Within DFT-r2SCAN, Sr2Cu4AuGe3 (P-4m2) is found to have a Ge 4p orbital occupancy per atom of 3.6 and an EF-referenced center of mass of the occupied Ge 4p partial DOS of -2.66 eV.
Within r²SCAN+U, LiZnCrF6 (P-31c) is found to have an atomic volume of 10 Å³/atom.
Within DFT-r2SCAN, Nb3Fe8In (P3m1) is found to have a Fe–Fe nearest-neighbor distance of 2.42 Å, a nearest-neighbour Nb–Fe distance of 2.80 Å and a nearest-neighbour Fe–In distance of 2.87 Å.
Within DFT-r2SCAN, Fe2Ni7 (P-62m) is found to have an E_form of 0.0 eV atom⁻¹.